{"formula": "the gas-phase dissociative ionization e⁻ + GaH2I → GaHI⁺ + H + 2 e⁻", "xc": "B2GP-PLYP-D3(BJ)//ωB97X-D3(BJ)", "remark": "not checked against measurements", "thermochemical onset at 0 K [eV]": 10.29}
{"formula": "OH⁻ formation from GaF(OH)2 by gas-phase DEA with loss of neutral GaF(OH)", "xc": "r2SCAN-D4//ωB97X-D3(BJ)", "remark": "not checked against measurements", "thermochemical onset at 0 K [eV]": 2.49}
{"formula": "reaction Sb(SiH3)3(g) + e⁻ → Sb(SiH3)2⁻(g) + SiH3⁺(g) + e⁻", "xc": "ωB97M-V//ωB97X-D3(BJ)", "remark": "not checked against measurements", "thermochemical onset at 0 K [eV]": 8.49}
{"formula": "gas-phase DEA reaction OsO2 + e⁻ → OsO⁻ + O", "xc": "B2GP-PLYP-D3(BJ)//ωB97X-D3(BJ)", "remark": "not checked against measurements", "thermochemical onset at 0 K [eV]": 4.63}
{"formula": "the gas-phase dissociative electron attachment e⁻ + AsOF3 → AsOF2⁻ + F", "xc": "B2GP-PLYP-D3(BJ)//ωB97X-D3(BJ)", "remark": "not checked against measurements", "thermochemical onset at 0 K [eV]": 0.24}
{"formula": "dissociative attachment process e + CF3COOH → F⁻ + CF2C(O)OH in the gas phase", "case": "parent molecule: trifluoroacetic acid", "xc": "r2SCAN-D4//ωB97X-D3(BJ)", "remark": "not checked against measurements", "thermochemical onset at 0 K [eV]": 1.53}
{"formula": "NH2⁻ formation from Sc(NH2)3 by gas-phase DEA with loss of neutral Sc(NH2)2", "xc": "ωB97M-V//ωB97X-D3(BJ)", "remark": "not checked against measurements", "thermochemical onset at 0 K [eV]": 3.72}
{"formula": "gas-phase dissociative ionization e⁻ + RhCp(py) → RhCp⁺ + pyridine + 2 e⁻", "case": "py: pyridine", "xc": "ωB97M-V//ωB97X-D3(BJ)", "remark": "not checked against measurements", "thermochemical onset at 0 K [eV]": 8.45}